TiNbSi₂ (Cmmm, orthorhombic), fixed HfTiSi₂ cell by PBEsol -> electronic DOS in a window of about ±0.2 eV centered on the Fermi energy 0.634 states/eV per atom
ZrMoRu2N2 (P4mm), at 6 GPa by LDA -> electronic DOS in a window of about ±0.2 eV centered on the Fermi energy 0.762 states/eV per atom
Al₆WNb (P4/mmm, tetragonal), P = 4 GPa by r2SCAN -> electronic DOS in a window of about ±0.2 eV centered on the Fermi energy 0.379 states/eV per atom
B2NP (P-3m1) by PW91 -> electronic DOS in a window of about ±0.2 eV centered on the Fermi energy 0.286 states/eV per atom, avg. Fermi velocity vF 9.659 10⁵ m/s
FeAgK₂H₆ (P4/mmm, tetragonal) by AM05 -> electronic DOS in a window of about ±0.2 eV centered on the Fermi energy 0.493 states/eV per atom, spin polarization near the Fermi level -81.47 %, max. atomic spin moment ms 1.885 μ_B
α-elemental tin by PBE -> electronic DOS in a window of about ±0.2 eV centered on the Fermi energy 0.077 states/eV per atom
PbZn₅ (R32, rhombohedral) by LDA -> electronic DOS in a window of about ±0.2 eV centered on the Fermi energy 0.272 states/eV per atom
Ge₃Si₂C (P3m1, trigonal), -0.5% biaxial strain parallel to (0001) by GFN1-xTB (tight binding) -> electronic DOS in a window of about ±0.2 eV centered on the Fermi energy 0.096 states/eV per atom, strain energy Es 0.503 meV per atom, average of the two in-plane principal stresses (tension taken as positive) -0.810 GPa
CCOC (I4/mmm, tetragonal) by PBEsol+D3 -> electronic DOS in a window of about ±0.2 eV centered on the Fermi energy 0.118 states/eV per atom
hexagonal close-packed iridium by PBEsol -> electronic DOS in a window of about ±0.2 eV centered on the Fermi energy 1.159 states/eV per atom, avg. Fermi velocity vF 5.487 10⁵ m/s
manganese disilicide (I4/mcm, tetragonal) by revTPSS -> electronic DOS in a window of about ±0.2 eV centered on the Fermi energy 0.566 states/eV per atom
NiPd₃Ge₂Si₂ (Pm, monoclinic), +2% biaxial strain parallel to (001) by TPSS -> electronic DOS in a window of about ±0.2 eV centered on the Fermi energy 0.259 states/eV per atom, strain energy Es 7.248 meV per atom, average of the two in-plane principal stresses (tension taken as positive) 3.863 GPa
cubic calcium ruthenium trioxide (Pm3̄m, cubic) by optB88-vdW -> electronic DOS in a window of about ±0.2 eV centered on the Fermi energy 0.504 states/eV per atom, spin polarization near the Fermi level 1.87 %, max. atomic spin moment ms 1.140 μ_B
AuBa₂SbS₄ (Pmmm, orthorhombic), P = 1.5 GPa by PBE -> electronic DOS in a window of about ±0.2 eV centered on the Fermi energy 0.313 states/eV per atom
Nb₂VHfN₄ (P2/m, monoclinic), -1.6% biaxial strain parallel to (100) by LDA -> electronic DOS in a window of about ±0.2 eV centered on the Fermi energy 0.530 states/eV per atom, strain energy Es 7.652 meV per atom, average of the two in-plane principal stresses (tension taken as positive) -7.334 GPa
ZrTi3Si4 (Pm), +1.5% biaxial strain in the (001) plane by PBEsol -> electronic DOS in a window of about ±0.2 eV centered on the Fermi energy 0.307 states/eV per atom, strain energy Es 5.761 meV per atom, average of the two in-plane principal stresses (tension taken as positive) 4.135 GPa
VSeClBr (Imm2) by PBE+D3(BJ) -> electronic DOS in a window of about ±0.2 eV centered on the Fermi energy 0.637 states/eV per atom, avg. Fermi velocity vF 1.502 10⁵ m/s, spin polarization near the Fermi level 88.90 %, max. atomic spin moment ms 1.419 μ_B
CoCuIn2 (P-6m2), at 9 GPa by PW91 -> electronic DOS in a window of about ±0.2 eV centered on the Fermi energy 0.651 states/eV per atom
PdCoFeMn (P4mm, tetragonal) by r2SCAN -> electronic DOS in a window of about ±0.2 eV centered on the Fermi energy 0.644 states/eV per atom, avg. Fermi velocity vF 3.440 10⁵ m/s, spin polarization near the Fermi level -55.69 %, max. atomic spin moment ms 3.532 μ_B
MoNb₂Hf₂C₅ (R3̄m, rhombohedral) by AM05 -> electronic DOS in a window of about ±0.2 eV centered on the Fermi energy 0.323 states/eV per atom
CoAuAs4 (C2/m) by LDA -> electronic DOS in a window of about ±0.2 eV centered on the Fermi energy 0.554 states/eV per atom
OsNbLi₂S₆ (R3̄, rhombohedral) by WC -> electronic DOS in a window of about ±0.2 eV centered on the Fermi energy 0.706 states/eV per atom
SnGe (P3m1), +1.2% biaxial strain in the (0001) plane by PBEsol -> electronic DOS in a window of about ±0.2 eV centered on the Fermi energy 0.106 states/eV per atom, strain energy Es 2.353 meV per atom, average of the two in-plane principal stresses (tension taken as positive) 1.261 GPa
Ga₂Re (P6₃/mmc, hexagonal) by PBEsol -> electronic DOS in a window of about ±0.2 eV centered on the Fermi energy 0.370 states/eV per atom
Nb₂ZrN₃ (Immm, orthorhombic), -1.2% biaxial strain parallel to (100) by BLYP -> electronic DOS in a window of about ±0.2 eV centered on the Fermi energy 0.396 states/eV per atom, strain energy Es 5.545 meV per atom, average of the two in-plane principal stresses (tension taken as positive) -6.088 GPa
body-centered tetragonal indium metal by PBE -> electronic DOS in a window of about ±0.2 eV centered on the Fermi energy 0.469 states/eV per atom, avg. Fermi velocity vF 14.32 10⁵ m/s, C11 41.13 GPa, C12 30.15 GPa, C13 33.33 GPa, C33 38.92 GPa [experiment: C11 = 45.35 GPa (bct, single crystal, 300 K), C12 = 39.5 GPa (single crystal, 293 K), C13 = 40.5 GPa (single crystal, 293 K), C33 = 45.15 GPa (bct, single crystal, 300 K)]
trimanganese carbide (Cmcm, orthorhombic), P = 6 GPa by PBEsol (remark: doubtful) -> electronic DOS in a window of about ±0.2 eV centered on the Fermi energy 1.089 states/eV per atom
C15 Au₂Na by PBEsol -> electronic DOS in a window of about ±0.2 eV centered on the Fermi energy 0.232 states/eV per atom
half-Heusler SnAuHo, +3% equibiaxial strain in (001), other strain components zero by PBEsol -> electronic DOS in a window of about ±0.2 eV centered on the Fermi energy 1.959 states/eV per atom, avg. Fermi velocity vF 0.998 10⁵ m/s, spin polarization near the Fermi level -84.73 %, max. atomic spin moment ms 3.550 μ_B, strain energy Es 20.37 meV per atom, average of the two in-plane principal stresses (tension taken as positive) 4.562 GPa
WC-type tungsten mononitride by LAK -> electronic DOS in a window of about ±0.2 eV centered on the Fermi energy 0.504 states/eV per atom, avg. Fermi velocity vF 7.174 10⁵ m/s
Rh₂YSi₂ (I4/mmm, tetragonal), P = 4 GPa by PBEsol -> electronic DOS in a window of about ±0.2 eV centered on the Fermi energy 0.409 states/eV per atom
TiNbSSe₃ (P3m1, trigonal), P = 3 GPa by rev-vdW-DF2 -> electronic DOS in a window of about ±0.2 eV centered on the Fermi energy 0.497 states/eV per atom